With r²SCAN, we obtain for the (100) surface of Nb2O3 [C2/c] (8.2 Å film) a surface energy γ of 1.36 J m⁻².